Calculated properties

Task: estimate the r²SCAN+rVV10 result for AgBaCuSb2 (I-4m2, #119).
Answer: DOS at the Fermi level (SOC included) 0.29 per eV per atom

Task: estimate the r2SCAN result for Au5Ba2Ga4 (Fmmm, #69).
Answer: spectral width of the indefinite-permittivity range 0.00 eV and average interband ε₂ between 800 and 2500 nm 37